First-principles data

formula & symmetry & theory & remark & energy of mixing from NbNO and NbNS in the P21/c structure [meV/atom] \\
\hline
Nb2N2SO & P-1 & DFT-LDA & - & 64.60 \\
Nb4N4S3O & P1 & DFT-LDA & doubtful: the cell and its end members may not have kept one structure & 80.39 \\